First-principles data

## Sc₂GeSe₄ (Fd3̄m)
DFT-PBEsol results
computed smallest direct gap: 0.750 eV

## ScGaN2 (R-3m)
DFT-PBEsol results
computed smallest direct gap: 2.826 eV

## SbInF₆ (R3̄)
sX-LDA results
computed smallest direct gap: 4.653 eV

## Rb₂SnH₅F (I4mm)
DD-r2SCANH results
computed smallest direct gap: 4.725 eV
median energy of the optical transitions: 10.42 eV

## Cs₂Cu₂SnTe₄ (C222)
hybrid DFT (HSE06) results
computed smallest direct gap: 0.852 eV
median energy of the optical transitions: 4.907 eV

## La₄HF₃Cl₈ (Imm2)
HSE06+D3 results
computed smallest direct gap: 5.580 eV

## Pb7SnSe8 (Fm-3m), +1% biaxial strain in the (001) plane
hybrid DFT (HSE06) results
computed smallest direct gap: 0.425 eV
energy relative to the unstrained cell: 2.315 meV/atom
mean in-plane stress, positive in tension: 1.281 GPa

## InAlSb2 (P3m1)
hybrid DFT (HSE06) results
computed smallest direct gap: 1.085 eV
hole mass (harmonic mean over directions): 0.153 m_e